In₅GaAl₂As₈ (Pm), neutral In monovacancy (site 3 of 5), 32-atom host supercell, chemical potentials taken from the elemental phases
functional: DFT-LDA
remark: doubtful: it includes the strain energy of another functional's geometry
ΔE_f: 3.62 eV

Ca₂Pd₃Si (R3̄m), neutral antisite Ca on the Pd sublattice, 24-atom host supercell, chemical potentials taken from the elemental phases
functional: GGA-PBEsol
ΔE_f: 2.55 eV

CsNaPtAs₂ (C2/c), neutral As monovacancy, 30-atom host supercell, chemical potentials taken from the elemental phases
functional: r2SCAN+D3(BJ)-ATM
remark: doubtful: it includes the strain energy of another functional's geometry
ΔE_f: 1.99 eV

TiNbW₄N₆ (Pmm2), neutral W monovacancy (site 1 of 2), 48-atom host supercell, chemical potentials taken from the elemental phases
functional: r2SCAN meta-GGA
ΔE_f: -2.00 eV

SnGeSe4 (Pc), neutral Ge interstitial, 36-atom cell, from the pure elements
functional: GGA-PBEsol
ΔE_f: 0.72 eV

Mn6B2Si (Immm), neutral B vacancy (10-fold site), 36-atom cell, from the pure elements
functional: r2SCAN+rVV10
remark: doubtful: the cells may be in different spin or electronic states, so their differences needn't come from the stated change
ΔE_f: -1.93 eV

Sc5CO5 (C2/m), neutral Sc interstitial, 33-atom cell, from the pure elements
functional: r2SCAN+D3(BJ)
remark: doubtful: it includes the strain energy of another functional's geometry
ΔE_f: -0.97 eV

La₃IrAu (Cmcm), neutral H interstitial, 30-atom host supercell, chemical potentials taken from the elemental phases
functional: HSE06 hybrid DFT
remark: doubtful: it includes the strain energy of another functional's geometry
ΔE_f: -0.71 eV

WMoCrC₃ (P3m1), neutral antisite W on the Mo sublattice, 24-atom host supercell, chemical potentials taken from the elemental phases
functional: PET-OMat-S (machine-learned potential)
ΔE_f: 0.07 eV

Fe4Co5Ni7 (P2/m), neutral Fe vacancy (site 4 of 4), 32-atom cell, from the pure elements
functional: r2SCAN meta-GGA
ΔE_f: 2.25 eV

Ga₇As₂Sb₅ (Cm), neutral antisite Sb on the Ga sublattice (site 6 of 7), 42-atom host supercell, chemical potentials taken from the elemental phases
functional: r2SCAN meta-GGA
ΔE_f: 1.64 eV

Hf₂TiSe₄Te₂, neutral Te monovacancy (next to 1 Hf and 2 Ti) in a sheet, 27-atom host supercell, chemical potentials taken from the elemental phases
functional: GGA-PBEsol
ΔE_f: 1.71 eV

MgY₂AlN (P4/mmm), neutral antisite Y on the Al sublattice, 30-atom host supercell, chemical potentials taken from the elemental phases
functional: r2SCAN meta-GGA
ΔE_f: 4.24 eV

LaY₂Lu₃O₉ (Cm), neutral antisite Lu on the Y sublattice (site 1 of 2), 30-atom host supercell, chemical potentials taken from the elemental phases
functional: PET-OMat-S+D3(BJ) (machine-learned potential)
ΔE_f: -0.12 eV

MgSn₂O₃ (Pmmn), neutral Mg monovacancy, 24-atom host supercell, chemical potentials taken from the elemental phases
functional: LAK
remark: doubtful: it includes the strain energy of another functional's geometry
ΔE_f: 4.94 eV

NaTlS₃ (Cm), neutral Na monovacancy, 30-atom host supercell, chemical potentials taken from the elemental phases
functional: r2SCAN+SOC
remark: doubtful: it includes the strain energy of another functional's geometry
ΔE_f: 2.63 eV